First-principles data

Within r²SCAN+rVV10, MeSO3H adsorbed on hydroxylated monoclinic HfO2(-111), with 2.3 terminal OH and 2.3 bridging OH per nm² (undissociated, 0.76 molecules/nm²) (remark: at best metastable, as a reacted form is lower in r2SCAN+rVV10) is found to have a minimum O-Hf distance between adsorbate O and surface Hf of 2.39 Å, a shortest O-H···O hydrogen bond length, from the adsorbate's H to the acceptor of 2.08 Å, a largest-magnitude change in S-O bond length on adsorption (signed) of -0.043 Å, a largest-magnitude change in O-H bond length on adsorption (signed) of 0.023 Å and a largest-magnitude change in S-C bond length on adsorption (signed) of -0.019 Å.